Computed values

Q: What does r2SCAN+rVV10 give for orthorhombic La5In2Te2 in Cmce?
A: The calculated band gap E_g is 0.0 eV.

Task: estimate the DFT-HSE06 result for monoclinic K2ZnPd2O6 in C2/m.
Answer: calculated band gap E_g 3.1 eV

Task: estimate the DFT-HSE06 result for C4H8AgNO4S2 in P21/c.
Answer: calculated band gap E_g 3.8 eV

Q: What does DFT-HSE06 give for cubic GaCr5Se8 in F-43m?
A: The calculated band gap E_g is 0.0 eV.

Q: What does DFT-HSE06 give for orthorhombic SrCu3O4 in Cmmm?
A: The calculated band gap E_g is 2.8 eV.

Task: estimate the DFT-r2SCAN result for tetragonal Hf10VSnSb4 in I422.
Answer: calculated band gap E_g 0.0 eV

Q: What does DFT-r2SCAN give for monoclinic K2NaBO3 in C2?
A: The calculated band gap E_g is 3.6 eV.

Q: What does DFT-HSE06 give for triclinic C2H9B3Cl2N4 in P-1?
A: The calculated band gap E_g is 5.4 eV.

Task: estimate the DFT-r2SCAN result for orthorhombic La2Nb3O8S2 in Pnnm.
Answer: calculated band gap E_g 0.8 eV

Task: estimate the DFT-HSE06 result for orthorhombic Sn3B3O7F in Pna21.
Answer: calculated band gap E_g 4.0 eV

Q: What does DFT-HSE06 give for tetragonal Ba4SbAs2 in I-42d?
A: The calculated band gap E_g is 0.0 eV.

Task: estimate the DFT-HSE06 result for triclinic K3Ag2CoF9 in P-1.
Answer: calculated band gap E_g 0.7 eV

Q: What does DFT-HSE06 give for SrPd2AsP in I4mm?
A: The calculated band gap E_g is 0.0 eV.

Task: estimate the DFT-r2SCAN result for tetragonal MnRh14Pt in P4/mmm.
Answer: calculated band gap E_g 0.0 eV

Task: estimate the DFT-HSE06 result for 9R-BaMnO3 in R-3m.
Answer: calculated band gap E_g 3.6 eV

Task: estimate the r2SCAN+rVV10 result for trigonal ordered LiSr0.5Ca0.5Sb in P-3m1.
Answer: calculated band gap E_g 0.8 eV

Q: What does DFT-HSE06 give for rhombohedral Cs3Dy3HfS8 in R-3m (remark: 4f levels left out)?
A: The calculated band gap E_g is 2.7 eV.

Q: What does DFT-HSE06 give for cubic FrCaBr3 in Pm-3m?
A: The calculated band gap E_g is 5.5 eV.

Task: estimate the DFT-HSE06 result for RaFe2Se4 in I4/m.
Answer: calculated band gap E_g 1.9 eV

Task: estimate the DFT-HSE06 result for monoclinic LaO(OH) in P21/m.
Answer: calculated band gap E_g 5.4 eV

Task: estimate the DFT-HSE06 result for monoclinic ordered Na0.5Li1.5TiO3 in C2/m.
Answer: calculated band gap E_g 4.8 eV

Task: estimate the DFT-r2SCAN result for orthorhombic Sc9Zr4Al11 in Cmmm.
Answer: calculated band gap E_g 0.0 eV

Q: What does DFT-HSE06 give for Cs2Ni2US4 in C2/m?
A: The calculated band gap E_g is 0.8 eV.

Q: What does r2SCAN+rVV10 give for tetragonal FrCuBr3 in I4/mmm?
A: The calculated band gap E_g is 0.2 eV.